formula; space group; method; calculated direct band gap with SOC [eV]
LiTlCeSe3; #11; r2SCAN+rVV10; 0.72
PbCd2F8; #121; r2SCAN; 2.73
Ce2ThO6; #71; r2SCAN; 2.07
LiRa2ReO6; #225; r2SCAN; 2.38
Cs5KI6; #12; r2SCAN+rVV10; 4.10
Rb2AgAcBr6; #14; r2SCAN+rVV10; 3.93
Na2HgF4; #141; r2SCAN; 3.02
TlSr2SbO6; #14; r2SCAN; 1.72